Computed values

Within r2SCAN+rVV10, the etch step *ReCl4 + *Cl → ReCl5(g) (the Re is an adatom, and takes Cl from the terrace) on Re(0001) with 3.8 Cl per nm² on its terrace (1.05 nm² cell) is found to have a Re-Cl separation at the saddle point (bond formed in the reaction) of 3.21 Å, a Re-Cl interatomic distance at the saddle point, shorter of two bonds the reaction breaks of 3.28 Å, a r‡(Re-Cl), longer of two cleaved bonds of 4.32 Å and a lower bound on the magnitude of the transition-state imaginary frequency of 116 cm⁻¹.